LiAgPtSn [F-43m, #216] / GGA-PBEsol / formation energy: -0.44 eV/atom
AuNiB [Pmn21, #31], lattice parameters set to PdNiB values / WC / density of states within about 0.2 eV of the Fermi level: 0.220 states/eV per atom
CrTiCN [Pmmm], -1.2% biaxial strain in the (001) plane / GGA-PBE / longest distance from C to its first shell of neighbours: 2.099 Å / strain normal to the (001) plane: 0.471 %
InAl3Sb4 [Amm2] / GGA-PBEsol / computed smallest direct gap: 0.610 eV